First-principles data

OFR2 gives In2 Rh1 (I4/mcm) (remark: doubtful: it includes the strain energy of another functional's geometry) an E_f of -0.37 eV atom⁻¹.

SevenNet-l3i5 (machine-learned potential) gives Fe3 Pd3 Pt2 (P-4m2) an E_f of -0.07 eV atom⁻¹.

DFT-r2SCAN predicts that Cu7Co (I4/mmm) (remark: doubtful: it includes the strain energy of another functional's geometry) has an E_f of 0.07 eV atom⁻¹.

DFT-PBEsol gives Al1 As1 P1 Tl1 (I41md) an E_f of 0.01 eV atom⁻¹.

SevenNet-0 (machine-learned potential) gives Cu3AuIn5Sn3 (Cm) an E_f of -0.07 eV atom⁻¹.

MACE-MPA-0 (machine-learned potential) gives B2 Ga1 In4 P7 (Imm2) an E_f of -0.05 eV atom⁻¹.

r2SCAN+D4 predicts that C4H4N6S5 (P21/c) (remark: doubtful: it includes the strain energy of another functional's geometry) has an E_f of 0.10 eV atom⁻¹.

DFT-PBEsol predicts that C2 Si2 Ta1 Ti3 (Pmm2) has an E_f of -0.36 eV atom⁻¹.